Simulation summary

PET-OMat-S (machine-learned potential) predicts that Cu3Zn [R-3m] has a ΔHf of -0.03 eV/atom. Measurements on Cu3Zn (phase not stated) find a formation enthalpy of -30.1 kJ/mol (298 K).
WC predicts that rhombohedral LaPb2TaO6 [R-3, no. 148] (remark: doubtful: it includes the strain energy of another functional's geometry) has a ΔHf of -2.43 eV/atom.
PET-OMat-S (machine-learned potential) predicts that NiAl6 [I4/mmm] has a ΔHf of -0.17 eV/atom.
GGA-PBEsol predicts that trigonal Sn6O [P-31c, no. 163] has a ΔHf of -0.21 eV/atom.